Computed values

With r2SCAN, we obtain for an In atom (neighbours O at 2.05, 2.08, 2.14, 2.14 and 2.21 Å; nearest metal Ga at 2.93 Å) in a-InGaZnO₄ (defect-free, quenched sample 4) (remark: not checked against measurements; a learned potential made the glass) an initial-state In 1s binding-energy shift (relative to its element's mean in the defect-free film) of -0.41 eV.